Relaxed structures from a DFT study of the gas-phase protolysis Cu(P(CH3)3)(acac) + HCOOH → Cu(P(CH3)3)(HCOO) + Hacac; Hacac: acetylacetone (enol), acac: acetylacetonate

They can include metastable forms and fragments. Learned potentials proposed many of the starting structures.

The reactants' complex (9 C, 1 Cu, 18 H, 4 O and 1 P atoms, singlet), relaxed in ωB97X-D3(BJ):
33
pbc="F F F"
Cu -0.277 0.403 -0.208
C -0.694 -2.667 2.801
H -0.489 -3.538 2.16
H -1.502 -2.914 3.502
H 0.227 -2.459 3.366
C -1.031 -1.474 1.934
O -0.126 -1.135 1.086
C -2.261 -0.837 2.102
H -2.925 -1.244 2.866
C -2.729 0.292 1.375
C -4.1 0.844 1.711
H -4.609 0.278 2.503
H -3.992 1.894 2.024
H -4.719 0.838 0.801
O -2.105 0.891 0.462
C 2.535 2.003 -1.214
H 3.075 2.459 -2.058
H 2.346 2.77 -0.448
H 3.143 1.201 -0.775
P 0.954 1.289 -1.759
C 0.17 2.684 -2.636
H -0.084 3.473 -1.913
H 0.833 3.1 -3.411
H -0.765 2.342 -3.104
C 1.446 0.192 -3.123
H 0.548 -0.225 -3.601
H 2.037 0.737 -3.876
H 2.044 -0.63 -2.707
O 2.916 -1.191 -0.52
C 2.983 -2.131 0.242
H 3.882 -2.779 0.311
O 2.05 -2.528 1.079
H 1.218 -1.938 1.029
